Computed values

1. ZnP₂(100) (space group No. 33), d_slab = 13.8 Å: PBEsol+D3(BJ) surface energy γ 0.94 J/m2
2. Zn₂AuY₃(110) (space group No. 123), d_slab = 7.5 Å: PET-OMat-S (machine-learned potential) surface energy γ 0.92 J/m2
3. PdCoTiZr(110) (space group No. 99), d_slab = 8.3 Å: EAM (force field) surface energy γ 1.69 J/m2
4. Ru₆NbHf₅(001) (space group No. 71), d_slab = 13.6 Å: DFT-r2SCAN surface energy γ 2.28 J/m2
5. Au₂PtLa₈(110) (space group No. 12), d_slab = 15.0 Å: BLYP (remark: doubtful: it includes the strain energy of another functional's geometry) surface energy γ 0.67 J/m2
6. Pb4SnSe4Te (space group R-3m), (11-20) surface, 4.3 Å film: DFT-r2SCAN surface energy γ 0.20 J/m2
7. Rb2CaSn2Se4 (space group C2/m), (010) surface, 4.2 Å film: DFT-r2SCAN surface energy γ 0.26 J/m2
8. In₃Rh₂(0001) (space group No. 164), d_slab = 21.9 Å: DFT-r2SCAN surface energy γ 1.01 J/m2
9. Pd₂PtLa₂(001) (space group No. 71), d_slab = 12.1 Å: r2SCAN+rVV10 surface energy γ 1.62 J/m2
10. ZrCu3 (space group P63/mmc), (0001) surface, 8.4 Å film: GAM (remark: doubtful: it includes the strain energy of another functional's geometry) surface energy γ 1.69 J/m2
11. ZnNi₃Sc₂(101̄0) (space group No. 194), d_slab = 8.6 Å: DFT-PBEsol surface energy γ 1.94 J/m2
12. ZnCu₂Zr(110) (space group No. 225), d_slab = 4.3 Å: WC (remark: doubtful: it includes the strain energy of another functional's geometry) surface energy γ 2.09 J/m2
13. ZnAgPt₂Sc₄(112̄0) (space group No. 166), d_slab = 7.0 Å: SevenNet-0 (machine-learned potential) surface energy γ 0.95 J/m2
14. HgPb₅Te₆(010) (space group No. 12), d_slab = 20.3 Å: PET-MAD-S 1.6 (machine-learned potential) surface energy γ 0.26 J/m2
15. TlCsTeSe₂(010) (space group No. 12), d_slab = 10.7 Å: vdW-DF3-opt2 (remark: doubtful: it includes the strain energy of another functional's geometry) surface energy γ 0.24 J/m2
16. La3Ag2Zn (space group P4/mmm), (110) surface, 10.6 Å film: vdW-DF2 (remark: doubtful: it includes the strain energy of another functional's geometry) surface energy γ 0.70 J/m2